Crystal; Symmetry; Case; Functional; Remark; Result
Al1 F1 Te1; P-1, #2; -; r2SCAN+D3(BJ); -; calculated energy band gap 2.34 eV
Ga3 In2 N5; R3m, #160; -; BLYP; doubtful: it includes the strain energy of another functional's geometry; E_f -0.19 eV atom⁻¹
Tl3GaAlSb5; Imm2; +1.6% biaxial strain in the (010) plane; DFT (r2SCAN); -; "electronic DOS in a window of about ±0.2 eV centered on the Fermi energy 0.053 states/eV per atom; E_strain 4.147 meV/atom; average in-plane stress (tensile positive) 1.223 GPa"
C31H19N3; Cc; -1.5% biaxial strain in the (001) plane, other dimensions held; rVV10; -; "harmonic mean of the directional hole effective masses 3.376 m0; E_strain 0.482 meV/atom; average in-plane stress (tensile positive) -0.557 GPa"
Ti3Mo4; I4/mmm; -; vdW-DF2; -; electronic DOS in a window of about ±0.2 eV centered on the Fermi energy 1.188 states/eV per atom
Ag5 Al2; I4/mmm, #139; P = 2.5 GPa; hybrid DFT (HSE06); -; atomic volume 16.4 A^3/atom
Al2 Co1 Ni1; P2_1/m, #11; fixed CoNiSi2 cell; hybrid DFT (HSE06); -; calculated energy band gap 0.00 eV
C7H5Cl2NO2; P-1, #2; fixed C7H5Br2NO2 cell; HSE06+D3(BJ); -; calculated min. direct gap 3.901 eV